Compound  Space group  Case  Method  Remark  Result  measured
Pt3Cu2  P4/m  neutral Cu-on-Pt antisite (next to 4 Cu and 8 Pt), 30-atom cell  HSE06 hybrid DFT  -  electronic DOS in a window of about ±0.4 eV centered on the Fermi energy 0.543 states/eV per atom  -
Ni4Pd  -  (110)-oriented slab, thickness ≈ 8 Å, indexed as {210} in the underlying cubic cell, Pt substituted for the outermost Ni  MS-B86bl  -  magnetic moment per atom 0.64 μ_B/atom  -
Nb6FeSn2  P31m  Sb substituting for Sn, 1 in 6  r2SCAN meta-GGA  -  a 7.428 Å; unit-cell parameter c 3.424 Å; average nearest-neighbor distance at the 9-coordinate dopant site 2.852 Å; relative change in mean atomic volume -0.086 %  -
HfBiTe  R-3m  sheet, 3 layers  r²SCAN+D3(BJ)  -  electronic DOS in a window of about ±0.2 eV centered on the Fermi energy 0.407 states/eV per atom  -
BiCsNaTl  R3m  neutral sodium-site vacancy (VNa), 32-atom supercell  HSE06 hybrid DFT  -  theoretical maximum gap around the Fermi energy 0.828 eV; theoretical occupied-unoccupied gap 0.000 eV  -
BaSnS3  Pnma  (001) surface, 21.8 Å film  DFT (PBEsol)  -  surface energy σ 0.59 J/m2  -
FeTi2Si2  P4/mbm  (100) surface, 12.0 Å film  PBEsol+DMFT  -  largest lasting magnetic moment of any d shell in the paramagnetic regime 1.224 μ_B; max. d-shell μ_inst 2.129 μ_B; mass enhancement m*/m 2.230  -
RhRu6  C2/m  -  GFN1-xTB (tight binding)  -  volume per atom 14.1 Å³/atom  -
Ti3Cu4Si2  P-62m  (10-10) surface, 20.9 Å film  DFT-LDA  -  electronic DOS in a window of about ±0.2 eV centered on the Fermi energy 0.551 states/eV per atom  -
O6Ti2V  P4_2/mnm  neutral titanium-on-vanadium antisite (Ti(V)), 36-atom supercell  OFR2  -  total spin moment per cell 3 μ_B; largest atomic spin magnetic moment 0.923 μ_B  -
Al6CoGa2  P-62m  (10-10) surface, t_film = 17.8 Å  OFR2  -  E_vac − EF 4.26 eV  -
fluorite-type NiSi2  -  magnesium substituting for nickel (MgNi), site fraction 1/16  r2SCAN meta-GGA  -  substitution energy E_sub 4.22 eV  -
Sc4RhPd3  P4/mmm  Ag substituting for Pd (next to 6 Pd and 8 Sc), 1 in 12  DFT (PBEsol)  -  electronic DOS in a window of about ±0.4 eV centered on the Fermi energy 0.684 states/eV per atom  -
In2Ti3  R-3m  (0001) surface, t_film = 9.8 Å  DFT (PBEsol)  -  E_vac − EF 3.39 eV  -
BaCoGa4  Pmma  copper substituting for cobalt (CuCo), site fraction 1/4  r2SCAN meta-GGA  -  a 7.746 Å; b 4.023 Å; unit-cell parameter c 7.818 Å; average nearest-neighbor distance at the 8-coordinate dopant site 2.573 Å; relative change in mean atomic volume 1.149 %  -
ordered CdS0.75Se0.25  Pmn2_1  (010) surface, t_film = 14.4 Å  HSE06 hybrid DFT  -  theoretical bandgap energy 2.15 eV  -
AuGa2Pt2  P4/mbm  (100) surface, t_film = 11.1 Å  DFT-LDA  doubtful: it includes the strain energy of another functional's geometry  surface energy σ 1.97 J/m2  -
B4O7Pb  Pmn2_1  indium substituting for lead (InPb), site fraction 1/4  HSE06 hybrid DFT  -  substitution energy E_sub 1.23 eV  -
AgAl2Cu2  P4/m  -  r2SCAN meta-GGA  -  electronic DOS in a window of about ±0.4 eV centered on the Fermi energy 0.191 states/eV per atom  -
RhSbSe  P2_13  germanium substituting for antimony (GeSb), site fraction 1/16  HSE06 hybrid DFT  doubtful: it includes the strain energy of another functional's geometry  substitution energy E_sub 1.11 eV  -
ordered In0.8Ga0.2N  Imm2  (100) surface, t_film = 3.4 Å  r²SCAN+SOC  -  surface energy σ 1.28 J/m2  -
Ba3PbV2O8  Amm2  -  HSE06 hybrid DFT  -  magnetic moment per atom 0.14 μ_B/atom  -
CaCd2Cs2S4  C2/m  -  r²SCAN+D3(BJ)  -  theoretical bandgap energy 2.50 eV  -
CHfInSc2  P4/mmm  neutral indium-on-scandium antisite (InSc), 30-atom supercell  r2SCAN meta-GGA  -  electronic DOS in a window of about ±0.4 eV centered on the Fermi energy 0.392 states/eV per atom  -
RbCl2F  Cm  (010) surface, 11.5 Å film  GAM  -  EA 3.26 eV  -
Na4Cd4As3P  P-43m  -  HSE06 hybrid DFT  -  enthalpy of formation -0.41 eV per atom  -
OS3Sc2Sr  Cmc2_1  -  MACE-MPA-0 (machine-learned potential)  -  S-wave velocity of the polycrystalline material 3.082 km s⁻¹; Debye characteristic temperature from elastic data 378.1 K  -
MoNb2W8  C2/m  (001) surface, t_film = 13.7 Å  HSE06 hybrid DFT  -  theoretical bandgap energy 0.00 eV  -
Mg2InN  R-3m  (11-20) surface, 6.4 Å film  HSE06 hybrid DFT  doubtful: it includes the strain energy of another functional's geometry  surface energy σ 1.19 J/m2  -
MoO4Zr  Cmmm  neutral zirconium-site vacancy (VZr), 24-atom supercell  DFT-LDA  -  electronic DOS in a window of about ±0.4 eV centered on the Fermi energy 0.351 states/eV per atom; spin polarization around the Fermi energy 12.42 %; total spin moment per cell 3.156 μ_B; largest atomic spin magnetic moment 0.769 μ_B  -
In3Se4  C2/m  -  HSE03  -  theoretical bandgap energy 0.00 eV  In3Se4 (phase not stated): optical gap 0.55 eV (approximate, self-doped n-type)
SrCa2Zn3  P4/mmm  -  MACE-MPA-0 (machine-learned potential)  -  shear modulus (VRH average) 18.93 GPa; E_VRH 46.04 GPa; second-order elastic constant C11 49.66 GPa; second-order elastic constant C12 15.86 GPa; second-order elastic constant C13 16.36 GPa; second-order elastic constant C33 46.56 GPa  -